Calculated properties

r2SCAN-D4//ωB97X-D3(BJ) run on gaseous Se(NMe2), name: (dimethylamido)selenium (remark: not checked against measurements) finished: vertical ionization potential = 7.76 eV, adiabatic ionization potential = 7.77 eV, VEA = 0.74 eV, EA_ad = 1.33 eV, first VDE of the corresponding monoanion = 1.64 eV
r2SCAN-D4//ωB97X-D3(BJ) run on gaseous LaH2(NH2), name: amidodihydridolanthanum (remark: not checked against measurements) finished: vertical ionization potential = 8.13 eV, adiabatic ionisation potential (AIP) for forming the rearranged cation = 6.36 eV, VEA = 0.57 eV, EA_ad = 0.65 eV, first VDE of the corresponding monoanion = 0.72 eV
B2GP-PLYP-D3(BJ)//ωB97X-D3(BJ) run on gaseous MoF2(OH), name: difluoro(hydroxo)molybdenum (remark: not checked against measurements) finished: vertical ionization potential = 9.23 eV, adiabatic ionization potential = 8.62 eV
r2SCAN-D4//ωB97X-D3(BJ) run on gaseous P(SiH3), name: (silyl)phosphorus (remark: not checked against measurements) finished: vertical ionization potential = 9.68 eV, adiabatic ionisation potential (AIP) for forming the rearranged cation = 8.08 eV, VEA = 1.46 eV, EA_ad = 1.65 eV, first VDE of the corresponding monoanion = 1.75 eV
CCSD(T)//ωB97X-D3(BJ) run on gaseous SbOCl2, name: dichlorooxoantimony (remark: not checked against measurements) finished: vertical ionization potential = 10.69 eV, adiabatic ionisation potential (AIP) for forming the rearranged cation = 9.28 eV, VEA = 3.75 eV, EA_ad = 4.19 eV, first VDE of the corresponding monoanion = 4.50 eV
CCSD(T)//ωB97X-D3(BJ) run on gaseous MoHCl3, name: trichlorohydridomolybdenum (remark: not checked against measurements) finished: vertical ionization potential = 9.01 eV, adiabatic ionization potential = 8.88 eV, VEA = 1.74 eV, EA_ad = 2.49 eV, first VDE of the corresponding monoanion = 3.09 eV
B2GP-PLYP-D3(BJ)//ωB97X-D3(BJ) run on gaseous LuBr, name: lutetium monobromide (remark: not checked against measurements) finished: vertical ionization potential = 7.01 eV, adiabatic ionization potential = 6.98 eV
PBE0-D3(BJ)//ωB97X-D3(BJ) run on gaseous Ru(CO)4(NMe3), name: tetracarbonyl(trimethylamine)ruthenium (remark: not checked against measurements) finished: vertical ionization potential = 7.64 eV, adiabatic ionization potential = 6.69 eV, adiabatic electron affinity (optimised anion fragmented but still loosely held together) = 1.10 eV, VDE (anion optimizes to a loose complex of fragments) = 2.56 eV
r2SCAN-D4//ωB97X-D3(BJ) run on gaseous Ni(NMe2)2, name: bis(dimethylamido)nickel (remark: not checked against measurements; a ground state's spin is unsure) finished: vertical ionization potential = 6.56 eV, adiabatic ionization potential = 6.53 eV, VEA = 1.12 eV, EA_ad = 1.20 eV
PBE0-D3(BJ)//ωB97X-D3(BJ) run on gaseous GeEt2Cl2, name: dichlorodiethylgermane (remark: not checked against measurements) finished: vertical ionization potential = 9.80 eV, adiabatic ionization potential = 9.23 eV, EA_ad = 0.67 eV, first VDE of the corresponding monoanion = 2.60 eV
B2GP-PLYP-D3(BJ)//ωB97X-D3(BJ) run on gaseous SbOCl, name: chlorooxoantimony (remark: not checked against measurements) finished: vertical ionization potential = 10.53 eV, adiabatic ionization potential = 10.13 eV, VEA = 1.57 eV, EA_ad = 1.86 eV, first VDE of the corresponding monoanion = 1.92 eV
r2SCAN-D4//ωB97X-D3(BJ) run on gaseous ZrF2(NH2), name: amidodifluorozirconium (remark: not checked against measurements) finished: vertical ionization potential = 7.22 eV, adiabatic ionization potential = 7.05 eV, VEA = 0.40 eV, EA_ad = 0.45 eV, first VDE of the corresponding monoanion = 0.46 eV